crystal & space group & case & experiment & theory & remark & result \\
\hline
thallium bismuth sulfide (TlBiS₂) & #166 & P = 0.5 GPa & TlBiS2 (R-3m) at ambient pressure: band gap = 0.4 eV & hybrid DFT (HSE06) & - & calculated smallest direct gap 0.871 eV \\
Mg-Hf-Ni-Pd compound Mg₃Hf₃NiPd₅ & #35 & - & - & DFT-PBEsol & - & calculated band gap 0.00 eV \\
tantalum vanadium molybdenum selenide (TaV₂MoSe₆) & #146 & P = 5 GPa & - & PBEsol+SOC & doubtful & net magnetic moment 0.27 μB per atom \\
Ti-Al compound TiAl₇ & #225 & - & - & PET-OMat-S (machine-learned potential) & - & lowest optical phonon at the zone centre (negative if imaginary) 137.7 cm⁻¹ \\
palladium indium oxide (PdInO₂) & #166 & - & - & SevenNet-0 (machine-learned potential) & without LO-TO splitting & highest zone-center phonon frequency 623 cm⁻¹ \\
indium bismuth nitride (In₄BiN₃) & #215 & - & - & optPBE-vdW & - & volume 21.0 Å³ per atom \\
ordered Sc₀.₅In₀.₅N & #141 & (001) in-plane biaxial strain of +0.75% & - & DFT (r2SCAN) & - & energy relative to the unstrained cell 1.182 meV/atom; mean in-plane stress, positive in tension 2.305 GPa \\
Sc-Hf-Rh compound ScHf₂Rh₃ & #123 & - & - & AM05 & - & volume 16.6 Å³ per atom \\
KInC₂O₆ & #148 & - & - & r²SCAN+D3(BJ)-ATM & - & volume 13.1 Å³ per atom \\
MgSO₄ & #63 & - & - & hybrid DFT (HSE06) & - & calculated smallest direct gap 7.881 eV \\
potassium copper oxide (K₅CuO₄) & #12 & - & - & r²SCAN-L & - & volume 19.2 Å³ per atom \\
B₅PAsSb₃ & #160 & - & - & CHGNet 0.3.0 (machine-learned potential) & - & volume 16.0 Å³ per atom \\
tantalum zirconium carbide (TaZr₃C₄) & #221 & at the lattice parameters of TaTi₃C₄ & - & DFT (r2SCAN) & - & density of states within about 0.2 eV of the Fermi level 0.185 states/eV per atom \\
ordered Cd₀.₇₅Hg₀.₂₅S₀.₂₅Te₀.₇₅ & #6 & P = 6 GPa & - & Stillinger-Weber (force field) & without LO-TO splitting & highest zone-center phonon frequency 373 cm⁻¹ \\
Nb-Ag-Co compound NbAgCo₄ & #216 & - & - & DFT (r2SCAN) & doubtful; without LO-TO splitting & highest zone-center phonon frequency 352 cm⁻¹ \\
ordered CdSnP₁.₅Sb₀.₅ & #5 & - & - & DFT (LDA) & - & formation energy -0.03 eV per atom \\
sodium copper antimonide (Na₅CuSb₂) & #166 & - & - & PET-OMat-S+D3(BJ) (machine-learned potential) & - & bulk modulus 25 GPa \\
ordered Ti₀.₂₅Hf₀.₂₅Zr₀.₅ & #123 & at the lattice parameters of ScHfZr₂ & - & DFT (r2SCAN) & - & resistivity times mean free path, ρλ (in the basal plane) 7.098 10⁻¹⁶ Ω m²; resistivity times mean free path, ρλ (along c) 7.318 10⁻¹⁶ Ω m² \\
8H-SiC & - & (0001) in-plane biaxial strain of +0.5% & unstrained SiC (8H, P63mc): band gap = 2.86 eV (indirect, exciton gap) & PBEsol+D3 & - & calculated band gap 1.63 eV \\
Sr4CdHgAs4 & Cm & +1% biaxial strain in the (001) plane & - & hybrid DFT (HSE06) & - & lattice constant a 17.13 Å; lattice constant b 4.507 Å; lattice constant c 7.588 Å; density 5.460 g/cm³; mean distance to the nearest neighbour 2.895 Å; shortest distance from Cd to its first shell of neighbours 2.714 Å \\
titanium germanide (TiGe₂) & #180 & - & - & DFT-PBEsol & - & lowest optical phonon at the zone centre (negative if imaginary) 103.0 cm⁻¹ \\
HfWSe2Te2 & P-6m2 & - & - & rVV10 & - & formation energy -0.40 eV per atom \\
Sn3Se2Te & C2/c & - & - & TASK & doubtful: the gap is so narrow that the bands may be inverted & mean electron effective mass 0.11 electron masses \\
ordered Sn₀.₅Ge₂Si₀.₅N₄ & #160 & - & - & BLYP & doubtful: it includes the strain energy of another functional's geometry & formation energy 0.29 eV per atom \\